Simulation summary

According to PBEsol, the band of the O-H stretch of weakly hydrogen-bonded OH bonded to Si (the higher in wavenumber of 2 such; 2 modes per cell) at the reacting site before the step O-H* + Ru(EtCp)(dmpd) → O-Ru(EtCp)* + Hdmpd (dmpd = 2,4-dimethylpentadienyl) on alpha-cristobalite SiO2 (101) surface carrying 4.9 × 10¹⁴ single silanols/cm² (1.6 nm² per periodic cell) (remark: not checked against measurements) has an infrared intensity per cell for polarization perpendicular to the surface of 3.4 km/mol.
At the PBEsol level, the band of the Hf-O stretch of O bonded to Hf and Zr (one mode per cell) at the reacting site before the step O-HfCl3* + H2O → O-HfCl2(OH)* + HCl (earlier: HfCl4 binds at O-H and loses Cl as HCl) on hydroxylated (-111) surface of monoclinic ZrO2 with 4.5 bridging OH groups per nm² (1.3 nm² per periodic cell) (remark: not checked against measurements; rough, from few k-points) shows an in-plane infrared intensity Ix + Iy per cell of 570 km/mol.
According to rev-vdW-DF2, the band of the Si-O stretch of O bonded to two Al and Si (one mode per cell) at the reacting site after the step O-H* + SiPh(OMe)3 → O-SiPh(OMe)2* + MeOH on hydroxylated α-Al2O3(0001), with 15.3 bridging OH per nm² (1.4 nm² cell) (remark: not checked against measurements; the product may have lower forms) has an infrared intensity per cell for polarization perpendicular to the surface of 160 km/mol.
According to rev-vdW-DF2, the band of the O-H stretch of OH bonded to Ga (one mode per cell) at the reacting site before the step O-Si(SiCl3)Cl2* + H2O → O-Si(SiCl3)Cl(OH)* + HCl (earlier: Si2Cl6 binds at O-H and loses Cl as HCl; SiCl3 = trichlorosilyl) on amorphous InGaZnO4 surface model (OH coverage = 6.9 nm⁻²) (1.2 nm² per periodic cell) (remark: not checked against measurements; one small patch, and a learned potential made the glass) has an infrared intensity per cell for polarization perpendicular to the surface of 3.0 km/mol.
At the PBEsol level, the band of the N-H stretch of NH bonded to two Si (2 modes per cell) at the reacting site after the step N-H* + Hf(NMe2)4 → N-Hf(NMe2)3* + HNMe2 on β-Si3N4(10-10) with 4.5 NH2 and 4.5 NH per nm² (1.3 nm² cell) (remark: not checked against measurements; the product may have lower forms; rough, from few k-points) shows an in-plane infrared intensity Ix + Iy per cell of 12 km/mol.
According to r2SCAN+rVV10, the band of the scissor of CH2 bonded to C and S (one mode per cell) at the reacting site after the step EtSH → SEt* + H* (EtSH dissociates at a bond to H) on bare (110)-oriented Mo (1.1 nm² per periodic cell) (remark: not checked against measurements; the product may have lower forms) has an infrared intensity per cell for polarization perpendicular to the surface of 0.5 km/mol.
According to rev-vdW-DF2, the band of the Ti-N stretch of N bonded to Hf and five Ti (mixed with the motion of the slab's own bonds; one mode per cell) at the reacting site after the step HfCl4 → HfCl3* + Cl* on bare TiN(100) (1.2 nm² per periodic cell) (remark: not checked against measurements; the product may have lower forms) has an infrared intensity per cell for polarization perpendicular to the surface of 0.1 km/mol.
At the r2SCAN+rVV10 level, the band of the symmetric Ru-Si stretch of Si bonded to three Ru (one mode per cell) at the reacting site after the step SiH2Cl* → SiH2* + Cl* (earlier: SiH2Cl2 dissociates at its bond to Cl) on bare (0001)-oriented Ru (1.0 nm² per periodic cell) (remark: not checked against measurements; two H had left the Si atom beforehand, which the equation doesn't show; the product may have lower forms) shows an infrared intensity per cell for polarization perpendicular to the surface of 0.1 km/mol.
At the PBEsol level, the band of the Si-Cl stretch of Cl bonded to Si (one mode per cell) at the reacting site after the step SiHCl3(g) → SiHCl2* + Cl* (at the two atoms of one dimer (bare Si and bare Si)) on otherwise Cl-covered Si(001)-2×1 (2.4 nm² cell) (remark: not checked against measurements; the product may have lower forms; rough, from few k-points) shows an in-plane infrared intensity Ix + Iy per cell of 31 km/mol.
According to r2SCAN+rVV10, the band of the bend of CH bonded to two C and Pt (mixed with the bend of CH bonded to two C and Ir; the 3rd highest in wavenumber of 4 such; 2 modes per cell) at the reacting site after the step Pt(MeCp)Me3 → Pt(MeCp)Me2* + Me* on bare (111)-oriented Ir (1.0 nm² per periodic cell) (remark: not checked against measurements; other bonds also changed, which the equation doesn't show; the product may have lower forms) has an infrared intensity per cell for polarization perpendicular to the surface of 2.8 km/mol.
According to PBEsol, the band of the umbrella of CH3 bonded to C (mixed with the wag of CH2 bonded to C and N; one mode per cell) at the reacting site after the step Ge-H* + Hf(NEtMe)4 → Ge-NEtMe* + HfH(NEtMe)3 on (2×1)-reconstructed Ge(100) surface with each dimer atom capped by a single H (1.3 nm² per periodic cell) (remark: not checked against measurements; the product may have lower forms; rough, from few k-points) has an in-plane infrared intensity Ix + Iy per cell of 6.2 km/mol.
According to rev-vdW-DF2, the band of the skeletal bend at N bonded to two Au and two C (mixed with the antisymmetric Au-N stretch of N bonded to two Au and two C; the lower in wavenumber of 2 such; one mode per cell) at the reacting site after the step SiMe3(NMe2) → SiMe3* + NMe2* on bare (111)-oriented Au (1.2 nm² per periodic cell) (remark: not checked against measurements; the real surface's full reconstruction is left out; the product may have lower forms) has an infrared intensity per cell for polarization perpendicular to the surface of 0.1 km/mol.
According to PBEsol, the band of the Mo-Cl stretch of Cl bonded to Co and Mo (mixed with the symmetric Co-O stretch of O bonded to two Co and Mo; 2 modes per cell) at the reacting site after the step MoO2Cl2 → MoOCl2* + O* on bare (0001)-oriented Co (0.8 nm² per periodic cell) (remark: not checked against measurements; the product may have lower forms) has an infrared intensity per cell for polarization perpendicular to the surface of 3.0 km/mol.
According to PBEsol, the band of the bend of GeH bonded to Ge and two Si (2 modes per cell) at the reacting site after the step O-H* + SiMe3(NMe2) → O-SiMe3* + HNMe2 on Si0.5Ge0.5(100), with OH on each dimer's Si and H on its Ge, on alternate sides of the row (1.2 nm² cell) (remark: not checked against measurements; one random arrangement of the alloy; the product may have lower forms) has an infrared intensity per cell for polarization perpendicular to the surface of 0.4 km/mol.
At the r2SCAN+rVV10 level, the band of the C-H stretch of CH3 bonded to N (the lower in wavenumber of 2 such; one mode per cell) at the reacting site after the step SiMe3(NMe2) → SiMe3* + NMe2* on bare Al(111) (1.1 nm² cell) (remark: not checked against measurements; the product may have lower forms) shows an infrared intensity per cell for polarization perpendicular to the surface of 23 km/mol.